An O interstitial complexed with Zr-site Nb in baddeleyite (zirconium(IV) oxide) (charge state -1) was studied in r²SCAN (remark: such values missed their lab check, which had only other elements), where its initial-state shift in Zr 3d core-electron binding energy (ΔCEBE) from its perfect-crystal value, for a single atom 2.6 Å from the defect center equals -0.15 eV and its initial-state shift in Zr 3d core-electron binding energy (ΔCEBE) from its perfect-crystal value, for a single atom 2.7 Å from the defect center equals 0.17 eV.
Within r²SCAN+rVV10, w-ZnO with 8.33% Sc and 4.17% compensating vacancies on the cation sublattice (σ = 0, Zn₄₂Sc₄O₄₈ SQS (one configuration), homogeneous P reversal, wurtzite → h-BN-like → inverted wurtzite) is found to have a P_s = ΔP/2 along the c axis of 75.6 μC/cm², an anion switching displacement relative to the cations (mean) of 1.116 Å and an average dynamical charge per anion along the switching path of -2.00 e.
C on O's site next to Ta on Hf's site in HfZrO4 in Pc (polar orthorhombic phase, Hf and Zr in alternate (001) planes, charge 0, spin 1/2, on the O site with 2 Hf and 1 Zr at a mean 2.11 Å, about C1 symmetry, nucleus: Hf with 6 O at 2.05 to 2.25 Å and 1 C at 2.23 Å, 2.23 Å from the atom with the most spin) was studied in HSE (remark: hardly checked against measurements for such a metal; this charge is never the stable one; the isotropic part lacks core polarization), where its isotropic hyperfine coupling constant of ¹⁷⁷Hf equals -11.5 MHz and its ¹⁷⁷Hf anisotropic hyperfine parameter b (A∥ = a + 2b) equals 0.61 MHz.
Within rev-vdW-DF2 on r²SCAN+rVV10 geometries, one Kr atom in TiSi₂O₆ with an amorphous structure (at one cell's bottleneck, in a ring of 3 Ti, 4 Si and 7 O atoms, centred 2.19 Å from the nearest atom of the undisturbed glass, closest contact Kr to O 2.66 Å) (remark: not checked against measurements; a learned potential made the glass; counted from a lower form of the glass) is found to have an overall diffusion barrier along the optimal minimum-energy path (MEP) through the glass, referenced to the lowest-energy site of 1.96 eV.
Within HSE06-D3(BJ)//r²SCAN+rVV10, the etch step (*O)2SiCl2 + Cl2(g) → (*O)SiCl3 + *OCl (Cl2 breaking the Si-O back bond; once the site has reacted with 1 HCl) on α-cristobalite SiO₂(101) slab terminated with Cl at an areal density of 4.9 nm⁻² (1.63 nm² surface cell) (remark: r2SCAN+rVV10 missed its lab check on barriers; a lower path may exist) is found to have a forward barrier from the adsorbed state of 2.91 eV, a transition-state energy minus the sum of the isolated reactant energies of 2.62 eV, a reverse barrier of 1.32 eV and an overall barrier height (largest energy of any state relative to any preceding state) of 2.91 eV.
Within GGA-PBEsol, the band of the O-H stretch of OH bonded to Hf (one mode per cell) at the reacting site before the step O-H* + Si2Cl6 → O-Si(SiCl3)Cl2* + HCl (SiCl3 = trichlorosilyl) on hydroxylated monoclinic HfO₂(1̄11) with terminal and bridging OH densities of 2.3 and 2.3 nm⁻² respectively (cell area 1.3 nm²) is found to have an avg. bond length (stretching bonds) of 0.972 Å.
An ordered monolayer of the carboxylic acid C9H18O2 (R-COOH → RCOO* + ½ H2, R = octyl) on bare WC(0001), ending in W (3.9 × 10¹⁴ molecules/cm², 2 per cell) was studied in optB88-vdW on rev-vdW-DF2 geometries (remark: not checked against measurements; noisy by about 0.05 eV), where its work function Φ of the uncoated substrate equals 5.10 eV.
the W–O bond-breaking reaction in the etching of WO₃ by aqueous HF₂⁻ with NH₄⁺, modeled by the WO₂(OH)-OWO₂OH cluster (via initial addition of the incoming ligand to the metal, 1 M etchant as a preformed complex, 3 added explicit waters) was studied in r²SCAN-D4/SMD//B3LYP-D4 (remark: this method missed its lab check; includes the metal's uptake of water; the metal may hold too few waters; forms with a further bridge, which can be much lower, were left out), where its Gibbs free energy of the first intermediate (bond intact, new non-water ligand on the metal) relative to the separated reactants at 25 °C equals -80.5 kJ/mol, its ΔG‡ of TS2 (W–F bond making with H transfer, 25 °C) measured from the separated reactants equals -66.4 kJ/mol, its free energy of intermediate 2, with the bond unbroken and a new non-aqua ligand on the metal centre, relative to the isolated reactants at 25 °C equals -110.1 kJ/mol and its ΔG of the product complex vs. separated reactants (25 °C) equals -74.9 kJ/mol.
The reaction O-H* + O-Ta(NMe2)4* → (O)2Ta(NMe2)3* + HNMe2 (later ligand exchange; following O-H* + Ta(NMe2)5 → O-Ta(NMe2)4* + HNMe2; the grafted Ta is bonded to one O of the surface) on OH/H-terminated Si(100)-(2×1) (one of each per dimer, all OH on the same side of the dimer row) (1.18 nm² supercell) was studied in HSE06-D3(BJ)//r²SCAN+rVV10 (remark: its k-points omit Γ, so the gap may be too wide), where its theoretical gap between the highest occupied and lowest unoccupied levels of the unreacted thin slab (surface states included) equals 1.99 eV, its slab HOMO energy vs. vacuum before reaction equals -4.45 eV and its lowest unoccupied energy level of the starting slab with respect to vacuum equals -2.47 eV.
Within r²SCAN on HSE06 geometries, a H interstitial complexed with B-site Mg in h-boron nitride in P6₃/mmc (at the measured lattice, charge +1, spin 1/2, about C1 symmetry, nucleus: N with 3 B at 1.44 to 1.45 Å, 2.42 Å from the atom with the most spin) (remark: in a test radical the isotropic part was over 25% off the all-electron value) is found to have an isotropic hyperfine parameter A_iso of ¹⁴N of 6.92 MHz and a ¹⁴N anisotropic hyperfine constant b (A∥ = a + 2b) of 2.59 MHz.
An In atom (bonded to 6 O; 2.34 Å from the defect) at interstitial H (charge -1; as a hydroxyl; nearest metals In at 2.3 Å, Ga at 2.5 Å, Ga at 2.6 Å, Ga at 2.7 Å and Zn at 3.0 Å) in amorphous mixed oxide of indium, gallium and zinc in the atomic proportions 2:3:1 was studied in LAK on r²SCAN geometries (remark: such values missed their lab check, which had only other elements; a learned potential made the glass; metals trap two of the electrons, and in HSE06 such forms are almost never as stable as charge +1; includes a lasting rearrangement of the glass), where its indium-115 quadrupolar coupling C_Q equals 115 MHz.
an added hydrogen atom in amorphous Ta₅₀Si₂₀N₃₀ (one cell, highest-energy saddle of the lowest-barrier percolating path, nearby atoms: Si 1.88 Å, Ta 1.91 Å, Ta 2.35 Å, ZPE omitted) was studied in PBEsol on rescaled r²SCAN geometries (remark: not checked against measurements; for H in metallic glasses such barriers are mostly above the measured ones; a learned potential made the glass), where its E_a for permeation from H₂(g) per atom equals 0.63 eV and its E_a for diffusion equals 0.95 eV.